Simulation summary

formula  symmetry  experiment  functional  formation enthalpy [eV atom⁻¹]
SnHgEu  P6₃mc  -  r2SCAN  -0.65
rhombohedral FeCuO₂  -  formation enthalpy -122.5 kcal/mol (298 K)  r2SCAN+rVV10  -1.24
Fe₅O₈H₃  Cm  -  r2SCAN  -1.40
AgCs₂H  R3̄m  -  r2SCAN+rVV10  -0.01
Ir₂MnTc  Pmma  -  PBEsol  -0.27
Ca₂Sr₈O₉  R3̄m  -  r2SCAN  -2.81
AuXeF₅  Cm  -  r2SCAN+D4  -0.92
LiAlAsO₄F  P1̄  -  r2SCAN  -2.46
Bi₄Mg₃PrLi₂  P3̄m1  -  r2SCAN  -0.54
1T-Nb₂CS₂  P3̄m1  -  r2SCAN+rVV10  -1.00
monoclinic NiP2  C2/c  formation enthalpy -129.3 kJ/mol (298 K, relative to white phosphorus)  r2SCAN  -0.42
AcNi2As2  I4/mmm  -  BEEF-vdW  -0.74
Ga₂Fe₃Ge₃  P4̄n2  -  r2SCAN  0.06
BaSrPdTeO6  I-4  -  r2SCAN  -1.91
Zn₅Sr₃Na  Fdd2  -  r2SCAN  -0.14
NiS  F4̄3m  NiS (millerite, R3m): formation enthalpy -82 kJ/mol (298.15 K)  r2SCAN  -0.41